Calculated properties

Compound; System; Method; Mean distance from P to 3 Si neighbours (for the defect's P nearest to Si, 64-site cell, one k-point) [Å]; Mean distance from P to 3 Ge neighbours (for the defect's P nearest to Ge, 64-site cell, one k-point) [Å]
zinc-blende SiGe; P-P pair (P_Si–P_Ge), an ordered alloy, charge 0, C3v symmetry; PBEsol at r2SCAN's lattice; 2.283; 2.374